## hydroxylated α-quartz SiO2(0001) surface with a geminal silanol density of 9.7 OH/nm², etch step (*O)2SiF2 + HF(g) → (*O)SiF3 + *OH (HF breaking the Si-O back bond, with a neighbouring group of the surface as the proton's relay), 1.44 nm² slab cell
ωB97M-V//r2SCAN+rVV10 with a CCSD(T) cluster correction results
remark: r2SCAN+rVV10 missed its lab check on barriers; a higher saddle may lie on the way; the saddle covers only a later part of the step
activation barrier (from the adsorbed state): 1.19 eV
transition-state energy (relative to the separated reactants): 0.74 eV

## adsorbate-free Si(001)-(2×1), reaction Si3H8(g) → Si3H7* + H* (dissociative adsorption) at neighbouring atoms of two dimers in one row (bare Si and bare Si), in-plane supercell area 2.36 nm²
rev-vdW-DF2//r2SCAN+rVV10 results
remark: r2SCAN+rVV10 missed its lab check on barriers
activation barrier (from the adsorbed state): 0.28 eV
transition-state energy (relative to the separated reactants): -0.50 eV
overall barrier (largest rise from any state to a later one): 0.28 eV

## amorphous Si3N4 with 4.3×10¹⁴ cm⁻² NH2 and 4.3×10¹⁴ cm⁻² NH, reaction Hf(NMe2)4 → HfC8H24N4* (in which the surface's N-Si bond parts; Hf(NMe2)4 = tetrakis(dimethylamido)hafnium), in-plane cell area 1.16 nm²
r2SCAN+rVV10 results
remark: this method missed its lab check on barriers; its edge-sharing tetrahedra may be unusually reactive; one patch of a glass that a learned potential made; the adsorbed molecule has a nearly broken bond; the slab has a lower form
activation barrier (from the adsorbed state): 1.32 eV

## adsorbate-free Si(001)-(2×1), reaction AsH2C(CH3)3(g) → AsHC(CH3)3* + H* (dissociative adsorption; AsHC(CH3)3 goes to the Si atom and H to the Ge atom) at the two atoms of one dimer (bare Si and bare Ge), in-plane supercell area 2.36 nm²
HSE06-D3(BJ)//r2SCAN+rVV10 results
remark: r2SCAN+rVV10 missed its lab check on barriers
activation barrier (from the adsorbed state): 0.84 eV
transition-state energy (relative to the separated reactants): -0.97 eV
reverse barrier: 1.34 eV

## otherwise H-covered Ge(110), reaction Si2H5* → SiH* + SiH4(g) (elimination from an adsorbed fragment; the group's SiH3 leaves with one of its own H atoms) at two bonded surface atoms (Ge-Si2H5 and Ge-H), 1.36 nm² cell
rev-vdW-DF2//r2SCAN+rVV10 results
remark: not checked against measurements
activation barrier: 1.53 eV
reverse barrier (from the adsorbed products): 0.07 eV
overall barrier (largest rise from any state to a later one, desorption included): 1.65 eV

## clean TiN(100), reaction Mo(PhEt)2 → C16H19Mo* + H* (by C-H scission, on the surface's metal atoms; Mo(PhEt)2 = bis(ethylbenzene)molybdenum) at a full inhibitor layer of aniline (bound by aniline → C6H6N* + ½ H2; 4.5 per nm²), less one molecule per cell,, in-plane cell area 1.78 nm²
r2SCAN+rVV10 results
remark: not checked against measurements; other bonds change too
activation barrier (from the adsorbed state): 1.74 eV